First-principles data

* product complex of the gas-phase ligand exchange SiH3N(CH3)2 + In(CH3)3 → SiH2(CH3)(N(CH3)2) + InH(CH3)2, multiplicity: singlet: r2SCAN-D4//ωB97X-D3(BJ) (remark: not checked against measurements) enthalpy relative to the separated reactants at 298 K -96.3 kJ mol⁻¹
* the reaction Cu(P(CH3)3)(Cp)* → Cu(cyclo[CCHCHCHCH])(P(CH3)3)* + H* on Cu(111): r2SCAN+rVV10//rev-vdW-DF2 (remark: this method puts whole depositions too far uphill; an adsorbate's ring lies on the surface, and has nearly left its metal) energy of reaction with all species adsorbed separately -0.09 eV
* monoclinic HfO2, carbon–tin defect pair (C_O–Sn_Hf), O site type: 4 × Hf at mean 2.20 Å, spin polarization 1 μB at q = -1 and 0 μB at q = -2: HSE06 (remark: one charge is never the lowest (negative U); the host also self-traps holes; such barriers missed their lab check, and real ones can be far lower) Marcus hole-capture barrier, q = -2 1.06 eV
* GaN, iron–zinc defect pair (Fe_Ga–Zn_Ga), charge 0, spin 2, about C1 symmetry, nucleus: Ga with 4 N at 1.94 to 1.97 Å, 3.2 Å from the atom with the most spin: PBEsol on HSE06 geometries ⁶⁹Ga quadrupole coupling constant 11.3 MHz, local spin population from Voronoi analysis 0.018 electrons
* single Bi adatom on monolayer MoSe2, adsorption only, no surface reaction: HSE06+D3(BJ)//r2SCAN+rVV10 (remark: the same calculation in r2SCAN+rVV10 missed its lab check) E_bind vs. free atom (> 0 if bound) 0.59 eV
* Si, gallium-vacancy complex (Ga_Si–Vac_Si), ground-state configuration in each charge state: r2SCAN relaxation volume of the defect with charge 0 -7.2 Å3, minimum dE_f/dε over defect orientations for biaxial tensile strain in the (001) plane, charge state 0 24 meV/%, maximum dE_f/dε over defect orientations for biaxial tensile strain in the (001) plane, charge state 0 117 meV/%, minimum ∂E_form/∂ε over orientations, uniaxial tension along [110] with lateral relaxation, charge state 0 -13 meV/%, strain derivative of the defect formation energy for uniaxial stress along [110] (tensile strain positive), charge state 0, maximum over defect orientations 100 meV/%
* Dy2O3 (Ia-3), interstitial chromium (Cr_i): r2SCAN with HSE06 band edges (remark: a lower state may be missing; less sure for a partly filled d or f shell; an unsure finite-size correction; the host's gap may be too narrow) (4+/3+) level relative to the valence band maximum 0.74 eV, (4+/3+) level's depth below the conduction band minimum 4.72 eV, (3+/2+) level relative to the valence band maximum 3.18 eV, (3+/2+) level's depth below the conduction band minimum 2.27 eV
* α-cristobalite SiO2(101) with 4.9 single silanols per nm², reaction O-H* + SnBr4 → O-SnBr3* + HBr (first ligand exchange), 1.63 nm² cell: r2SCAN+rVV10 (remark: this method missed its lab check on barriers) intrinsic activation energy (adsorbed state to transition state) 0.77 eV, TS energy relative to isolated reactants 0.17 eV, reverse barrier from the adsorbed products 0.21 eV, largest energy rise from any state to any later state along the reaction coordinate, including product desorption 1.09 eV
* amorphous oxide with a metal composition of In:Ga:Zn = 2:1:2, O atom (neighbours Ga at 1.81 Å (which has 4 O), Zn at 2.06 Å (3 O), In at 2.44 Å (6 O), In at 2.44 Å (6 O); 3.13 Å from the defect) at an O vacancy with one H 2.1 Å away (charge -1; as H on metal; the missing O was bonded to 3 In and 1 Zn; the metals nearest to the vacant site are Zn at 1.7 Å, In at 1.7 Å, In at 2.1 Å, In at 2.6 Å and Zn at 3.6 Å): HSE06 on r2SCAN geometries (remark: such values missed their lab check; a learned potential made the glass; it may ionize in a larger cell; metals trap two of the electrons, and in HSE06 such forms are almost never as stable as charge +1) C_Q(¹⁷O) -3.20 MHz, EFG tensor asymmetry 0.49
* the reaction Si3H8* → SiH3SiHSiH3* + H* on Ni/Si-terminated NiSi(111) precovered with 1.9 dmap per nm², 1.54 nm² cell, dmap: 1-dimethylamino-2-propoxide: optB88-vdW//rev-vdW-DF2 (remark: the same calculation in rev-vdW-DF2 missed its lab check on clean surfaces' barriers; an adsorbed state may be short-lived; it may split as it lands; the layer has a lower arrangement that the search missed) energy barrier for the surface reaction from the adsorbed initial state 0.33 eV
* baddeleyite (ZrO2), yttrium–hydrogen defect pair (Y_Zr–H_i), charge +1, spin 1/2, about C1 symmetry, nucleus: O with 2 Zr at 2.08 to 2.13 Å, 1 O at 2.31 Å and 1 Y at 2.47 Å, with the most spin: DD-PBE0 on HSE06 geometries (remark: a lower, rearranged state exists) isotropic part of the ¹⁷O hyperfine tensor -51.8 MHz, anisotropic part b of the ¹⁷O hyperfine interaction (A∥ = a_iso + 2b) -80.5 MHz, electric quadrupole interaction constant eQV_zz/h of O-17 -9.22 MHz, local spin population from Voronoi analysis 0.518 electrons
* gaseous Cu(acac)(NMe3), name: (acetylacetonato)(trimethylamine)copper: ωB97M-V without VV10//ωB97X-D3(BJ) molecular dipole moment 3.47 D